DFT results

| Formula | Symmetry | Method | Result |
|---|---|---|---|
| ZrGa6Al | Cmmm | r²SCAN | density 6.33 g/cm³ |
| Ga3RuDy | Pm-3m, #221 | r²SCAN | per-atom electron population of the occupied Dy(5d) states 2.4; Dy 5d-band center vs. E_F (occupied states) -2.73 eV; per-atom electron population of the occupied Ru(4d) states 7.4; Ru 4d-band center vs. E_F (occupied states) -2.09 eV; per-atom electron population of the occupied Ga(4s) states 1.0; Ga 4s-band center vs. E_F (occupied states) -6.63 eV |
| GdKGeS4 | P21, #4 | r2SCAN+rVV10 | occupied Ge 4s band centre relative to the VBM -9.80 eV; per-atom electron population of the occupied Ge(4p) states 2.2; per-atom electron population of the occupied S(3p) states 4.7; occupied S 3p band centre relative to the VBM -1.80 eV |
| La4CoIn | C2/m | r²SCAN | per-atom electron population of the occupied La(5d) states 2.3; La 5d-band center vs. E_F (occupied states) -1.38 eV; per-atom electron population of the occupied La(4f) states 0.2; La 4f-band center vs. E_F (occupied states) -1.16 eV; per-atom electron population of the occupied Co(3d) states 7.9; Co 3d-band center vs. E_F (occupied states) -1.89 eV |